DFT results

HSE06 run on PbGeSi₁₆C₂ (space group Cm) (remark: doubtful: it includes the strain energy of another functional's geometry) finished: energy of mixing from GeSi8C and PbSi8C in the R3m structure = 1.259 meV/atom